DFT results

We ran HSE06 on t-phase Hf$_{0.5}$Zr$_{0.5}$O$_2$ (P42/nmc) doped with 3.12% Y (cation-site basis) and 1.56% H (anion-site basis) (relaxed lattice parameters and positions (zero stress), one Zr$_{16}$Hf$_{15}$YO$_{63}$H SQS, no configurational averaging) (remark: not checked against measurements) and found that its shortest axis of the pseudocubic unit cell is 5.073 Å, its intermediate pseudocubic lattice constant is 5.074 Å and its pseudocubic long-axis length is 5.197 Å.
When monoclinic (P21/c) HfO2 with Ti on 12.5% of the cation sites (clamped to the polar phase's (111) plane at -2% biaxial strain, in its own lowest orientation, one quasi-random Hf28Ti4O64 cell) is calculated with PBEsol (remark: not checked against measurements; the monoclinic phase is strongly distorted), the shortest axis of the pseudocubic unit cell is 4.996 Å, the intermediate pseudocubic lattice constant is 5.099 Å and the pseudocubic long-axis length is 5.319 Å.
We ran HSE06 on tetragonal (P42/nmc) ZrO2 with La on 6.25% of the cation sites, Ti on 3.12% of the cation sites and compensating vacancies on 1.56% of the O sites (stress-free, one quasi-random Zr29La2TiO63 cell) (remark: not checked against measurements; the tetragonal cell is distorted, and is tetragonal only on average) and found that its shortest axis of the pseudocubic unit cell is 5.114 Å, its intermediate pseudocubic lattice constant is 5.122 Å and its pseudocubic long-axis length is 5.205 Å.
We ran PBEsol on tetragonal (P42/nmc) Hf0.5Zr0.5O2 with Ge on 6.25% of the cation sites (clamped to the polar phase's (111) plane at +1% biaxial strain, in its own lowest orientation, one quasi-random Hf15Zr15Ge2O64 cell) (remark: not checked against measurements; the tetragonal cell is distorted, and is tetragonal only on average) and found that its shortest axis of the pseudocubic unit cell is 5.040 Å, its intermediate pseudocubic lattice constant is 5.088 Å and its pseudocubic long-axis length is 5.202 Å.
We ran r2SCAN on tetragonal (P42/nmc) HfO2 with La on 6.25% of the cation sites and compensating vacancies on 1.56% of the O sites (clamped to the polar phase's (111) plane at -2% biaxial strain, in its own lowest orientation, one quasi-random Hf30La2O63 cell) (remark: not checked against measurements; the tetragonal cell is distorted, and is tetragonal only on average) and found that its shortest axis of the pseudocubic unit cell is 5.100 Å, its intermediate pseudocubic lattice constant is 5.118 Å and its pseudocubic long-axis length is 5.174 Å.
We ran r²SCAN+rVV10 on Al-doped monoclinic ZrO$_2$ (P21/c) with Al on 6.25% of cation sites and charge-compensating vacancies on 1.56% of O sites (relaxed lattice parameters and positions (zero stress), one Zr$_{30}$Al$_2$O$_{63}$ SQS, no configurational averaging) (remark: not checked against measurements) and found that its shortest axis of the pseudocubic unit cell is 5.136 Å, its intermediate pseudocubic lattice constant is 5.171 Å and its pseudocubic long-axis length is 5.315 Å.
When the antipolar Pbca phase of HfO$_2$ with Lu and Ta substituted on 3.12% and 3.12% of the cation sites, respectively (relaxed lattice parameters and positions (zero stress), one Hf$_{30}$LuTaO$_{64}$ SQS, no configurational averaging) is calculated with LDA (remark: not checked against measurements), the shortest axis of the pseudocubic unit cell is 4.950 Å, the intermediate pseudocubic lattice constant is 5.003 Å and the pseudocubic long-axis length is 5.178 Å.
We ran PBEsol on monoclinic (P21/c) ZrO2 with Sc on 6.25% of the cation sites, compensating vacancies on 1.56% of the O sites and uncompensated vacancies on 1.56% of the O sites (stress-free, one quasi-random Zr30Sc2O62 cell) (remark: not checked against measurements) and found that its shortest axis of the pseudocubic unit cell is 5.131 Å, its intermediate pseudocubic lattice constant is 5.201 Å and its pseudocubic long-axis length is 5.287 Å.
We ran LDA on antipolar orthorhombic (Pbca) HfO2 with Ce on 6.25% of the cation sites (clamped to the polar phase's (001) plane at -3% biaxial strain, in its own lowest orientation, one quasi-random Hf30Ce2O64 cell) (remark: not checked against measurements) and found that its shortest axis of the pseudocubic unit cell is 4.856 Å, its intermediate pseudocubic lattice constant is 5.044 Å and its pseudocubic long-axis length is 5.243 Å.
We ran PBEsol on monoclinic (P21/c) HfO$_2$ with Y on 6.25% and Ce on 3.12% of cation sites and compensating vacancies on 1.56% of O sites (relaxed lattice parameters and positions (zero stress), one Hf$_{29}$Y$_2$CeO$_{63}$ SQS, no configurational averaging) and found that its shortest axis of the pseudocubic unit cell is 5.127 Å, its intermediate pseudocubic lattice constant is 5.196 Å and its pseudocubic long-axis length is 5.289 Å.
When antipolar orthorhombic (Pbca) HfO2 with Y on 6.25% of the cation sites and F on 3.12% of the anion sites (stress-free, one quasi-random Hf30Y2O62F2 cell) is calculated with LDA (remark: not checked against measurements), the shortest axis of the pseudocubic unit cell is 4.967 Å, the intermediate pseudocubic lattice constant is 5.026 Å and the pseudocubic long-axis length is 5.192 Å.
We ran PBEsol on antipolar orthorhombic (Pbca) Hf0.5Zr0.5O2 with Sc on 6.25% of the cation sites and compensating vacancies on 1.56% of the O sites (clamped to the polar phase's (111) plane at -1% biaxial strain, in its own lowest orientation, one quasi-random Hf15Zr15Sc2O63 cell) (remark: not checked against measurements) and found that its shortest axis of the pseudocubic unit cell is 4.990 Å, its intermediate pseudocubic lattice constant is 5.060 Å and its pseudocubic long-axis length is 5.204 Å.
We ran LDA on Hf$_{0.5}$Zr$_{0.5}$O$_2$, tetragonal, S.G. P42/nmc, 12.5% of cation sites occupied by Ce (relaxed lattice parameters and positions (zero stress), one Hf$_{14}$Zr$_{14}$Ce$_4$O$_{64}$ SQS, no configurational averaging) and found that its shortest axis of the pseudocubic unit cell is 5.065 Å, its intermediate pseudocubic lattice constant is 5.069 Å and its pseudocubic long-axis length is 5.126 Å.
When the antipolar Pbca phase of ZrO$_2$ with Y and Ta substituted on 6.25% and 6.25% of the cation sites, respectively (coherent with the (001) plane of the polar phase at +2% biaxial strain, in its own most stable orientation, one SQS supercell (Zr$_{28}$Y$_2$Ta$_2$O$_{64}$)) is calculated with PBEsol (remark: not checked against measurements), the shortest axis of the pseudocubic unit cell is 4.948 Å, the intermediate pseudocubic lattice constant is 5.160 Å and the pseudocubic long-axis length is 5.366 Å.
When tetragonal (P42/nmc) Hf0.5Zr0.5O2 with Si on 6.25% of the cation sites and uncompensated vacancies on 1.56% of the O sites (stress-free, one quasi-random Hf15Zr15Si2O63 cell) is calculated with HSE06 (remark: not checked against measurements; the tetragonal cell is distorted, and is tetragonal only on average), the shortest axis of the pseudocubic unit cell is 5.037 Å, the intermediate pseudocubic lattice constant is 5.062 Å and the pseudocubic long-axis length is 5.199 Å.
When antipolar orthorhombic (Pbca) ZrO2 with Y on 6.25% of the cation sites and compensating vacancies on 1.56% of the O sites, with the dopants filling adjacent cation planes in turn, normal to the polar phase's b axis (no external stress, supercell composition Zr$_{30}$Y$_2$O$_{63}$) is calculated with LDA, the shortest axis of the pseudocubic unit cell is 5.003 Å, the intermediate pseudocubic lattice constant is 5.056 Å and the pseudocubic long-axis length is 5.221 Å.
We ran r2SCAN on P21/c HfO$_2$ co-doped with 6.25% Nb on the cation sublattice and 3.12% N on the anion sublattice (relaxed lattice parameters and positions (zero stress), one Hf$_{30}$Nb$_2$O$_{62}$N$_2$ SQS, no configurational averaging) (remark: not checked against measurements) and found that its shortest axis of the pseudocubic unit cell is 5.106 Å, its intermediate pseudocubic lattice constant is 5.171 Å and its pseudocubic long-axis length is 5.298 Å.
When t-phase Hf$_{0.5}$Zr$_{0.5}$O$_2$ (P42/nmc) with 12.5% B (cation-site basis) and 3.12% compensating O vacancies (O-site basis) (relaxed lattice parameters and positions (zero stress), one Hf$_{14}$Zr$_{14}$B$_4$O$_{62}$ SQS, no configurational averaging) is calculated with r2SCAN (remark: not checked against measurements; the tetragonal cell is distorted, and is tetragonal only on average), the shortest axis of the pseudocubic unit cell is 4.972 Å, the intermediate pseudocubic lattice constant is 5.011 Å and the pseudocubic long-axis length is 5.277 Å.
When monoclinic (P21/c) ZrO2 with La on 12.5% of the cation sites and compensating vacancies on 3.12% of the O sites, with the dopants clustered on neighbouring sites (no external stress, supercell composition Zr$_{28}$La$_4$O$_{62}$) is calculated with LDA (remark: not checked against measurements; a more distorted form of the stress-free monoclinic phase is lower), the shortest axis of the pseudocubic unit cell is 5.153 Å, the intermediate pseudocubic lattice constant is 5.205 Å and the pseudocubic long-axis length is 5.318 Å.
When P21/c Hf$_{0.5}$Zr$_{0.5}$O$_2$ co-doped with 12.5% Nb on the cation sublattice and 6.25% N on the anion sublattice (relaxed lattice parameters and positions (zero stress), one Hf$_{14}$Zr$_{14}$Nb$_4$O$_{60}$N$_4$ SQS, no configurational averaging) is calculated with r²SCAN+rVV10 (remark: not checked against measurements), the shortest axis of the pseudocubic unit cell is 5.094 Å, the intermediate pseudocubic lattice constant is 5.181 Å and the pseudocubic long-axis length is 5.279 Å.
When tetragonal (P42/nmc) HfO2 with La on 12.5% of the cation sites and compensating vacancies on 3.12% of the O sites (clamped to the polar phase's (001) plane at -2% biaxial strain, in its own lowest orientation, one quasi-random Hf28La4O62 cell) is calculated with r²SCAN+rVV10 (remark: not checked against measurements; the tetragonal cell is distorted, and is tetragonal only on average), the shortest axis of the pseudocubic unit cell is 4.992 Å, the intermediate pseudocubic lattice constant is 5.163 Å and the pseudocubic long-axis length is 5.252 Å.
When antipolar orthorhombic (Pbca) HfO2 with Y on 6.25% of the cation sites and compensating vacancies on 1.56% of the O sites, with the dopants filling adjacent cation planes in turn, normal to the polar phase's b axis (no external stress, supercell composition Hf$_{30}$Y$_2$O$_{63}$) is calculated with PBEsol, the shortest axis of the pseudocubic unit cell is 5.008 Å, the intermediate pseudocubic lattice constant is 5.072 Å and the pseudocubic long-axis length is 5.232 Å.
We ran LDA on the tetragonal P42/nmc phase of HfO$_2$ with La (6.25% of cation sites) and Ce (3.12% of cation sites), charge-balanced by vacancies on 1.56% of the O sublattice (relaxed lattice parameters and positions (zero stress), one Hf$_{29}$La$_2$CeO$_{63}$ SQS, no configurational averaging) (remark: not checked against measurements; the tetragonal cell is distorted, and is tetragonal only on average) and found that its shortest axis of the pseudocubic unit cell is 5.066 Å, its intermediate pseudocubic lattice constant is 5.080 Å and its pseudocubic long-axis length is 5.106 Å.
We ran r²SCAN+rVV10 on t-phase ZrO$_2$ (P42/nmc) with 12.5% Dy (cation-site basis) and 3.12% compensating O vacancies (O-site basis) (relaxed lattice parameters and positions (zero stress), one Zr$_{28}$Dy$_4$O$_{62}$ SQS, no configurational averaging) (remark: not checked against measurements) and found that its shortest axis of the pseudocubic unit cell is 5.129 Å, its intermediate pseudocubic lattice constant is 5.131 Å and its pseudocubic long-axis length is 5.160 Å.
When antipolar orthorhombic Pbca Hf$_{0.5}$Zr$_{0.5}$O$_2$ with a gallium cation fraction of 6.25% and a compensating oxygen-vacancy concentration of 1.56% of O sites (coherent with the (111) plane of the polar phase at -2% biaxial strain, in its own most stable orientation, one SQS supercell (Hf$_{15}$Zr$_{15}$Ga$_2$O$_{63}$)) is calculated with LDA (remark: not checked against measurements), the shortest axis of the pseudocubic unit cell is 4.921 Å, the intermediate pseudocubic lattice constant is 4.985 Å and the pseudocubic long-axis length is 5.139 Å.
We ran r2SCAN on Sr-doped monoclinic ZrO$_2$ (P21/c) with Sr on 6.25% of cation sites and charge-compensating vacancies on 3.12% of O sites (coherent with the (001) plane of the polar phase at +2% biaxial strain, in its own most stable orientation, one SQS supercell (Zr$_{30}$Sr$_2$O$_{62}$)) (remark: not checked against measurements) and found that its shortest axis of the pseudocubic unit cell is 5.180 Å, its intermediate pseudocubic lattice constant is 5.188 Å and its pseudocubic long-axis length is 5.416 Å.
We ran LDA on antipolar orthorhombic Pbca Hf$_{0.5}$Zr$_{0.5}$O$_2$ with a tellurium cation fraction of 3.12% (relaxed lattice parameters and positions (zero stress), one Zr$_{16}$Hf$_{15}$TeO$_{64}$ SQS, no configurational averaging) (remark: not checked against measurements) and found that its shortest axis of the pseudocubic unit cell is 4.977 Å, its intermediate pseudocubic lattice constant is 5.026 Å and its pseudocubic long-axis length is 5.201 Å.
When monoclinic ZrO$_2$, space group P21/c (relaxed lattice, no epitaxial constraint) is calculated with LDA, the shortest axis of the pseudocubic unit cell is 5.085 Å, the intermediate pseudocubic lattice constant is 5.182 Å and the pseudocubic long-axis length is 5.240 Å.
We ran LDA on the antipolar Pbca phase of Hf$_{0.5}$Zr$_{0.5}$O$_2$ with Ca and Nb substituted on 6.25% and 12.5% of the cation sites, respectively (relaxed lattice parameters and positions (zero stress), one Hf$_{13}$Zr$_{13}$Nb$_4$Ca$_2$O$_{64}$ SQS, no configurational averaging) (remark: not checked against measurements) and found that its shortest axis of the pseudocubic unit cell is 4.962 Å, its intermediate pseudocubic lattice constant is 5.018 Å and its pseudocubic long-axis length is 5.193 Å.
We ran r²SCAN+rVV10 on the polar Pca2₁ phase of ZrO$_2$ with 6.25 cat.% Ti (coherent with the (001) plane of the polar phase at -3% biaxial strain, in its own most stable orientation, one SQS supercell (Zr$_{30}$Ti$_2$O$_{64}$)) (remark: not checked against measurements) and found that its shortest axis of the pseudocubic unit cell is 4.889 Å, its intermediate pseudocubic lattice constant is 5.106 Å and its pseudocubic long-axis length is 5.313 Å.
When HfO$_2$, tetragonal, S.G. P42/nmc, 25% of cation sites occupied by Ce (relaxed lattice parameters and positions (zero stress), one Hf$_{24}$Ce$_8$O$_{64}$ SQS, no configurational averaging) is calculated with HSE06 (remark: not checked against measurements; the tetragonal cell is distorted, and is tetragonal only on average), the shortest axis of the pseudocubic unit cell is 5.154 Å, the intermediate pseudocubic lattice constant is 5.172 Å and the pseudocubic long-axis length is 5.300 Å.
We ran HSE06 on Zn-doped monoclinic Hf$_{0.5}$Zr$_{0.5}$O$_2$ (P21/c) with Zn on 9.38% of cation sites and charge-compensating vacancies on 4.69% of O sites (relaxed lattice parameters and positions (zero stress), one Zr$_{15}$Hf$_{14}$Zn$_3$O$_{61}$ SQS, no configurational averaging) (remark: not checked against measurements) and found that its shortest axis of the pseudocubic unit cell is 5.154 Å, its intermediate pseudocubic lattice constant is 5.157 Å and its pseudocubic long-axis length is 5.308 Å.